one-shot HSE06 on r2SCAN+rVV10 orbitals and geometries run on free-standing (111) slab of polar orthorhombic (Pca21) Hf₀.₅Zr₀.₅O₂ with 5 cation layers, polar axis: c, ordering: alternate Hf and Zr planes, adsorbate loading per face: 1 HF per 45 Å² (remark: not checked against measurements; sensitive to the arrangement of H) finished: change in ionization potential relative to the bare film (from the bulk VBM, averaged over both surfaces) = 0.57 eV
PBE0-D3(BJ)//ωB97X-D3(BJ) run on Ge(NH₂)₂ → Ge(NH₂) + NH₂ (gas phase) (remark: not checked against measurements) finished: bond dissociation energy (BDE) at 0 K = 3.50 eV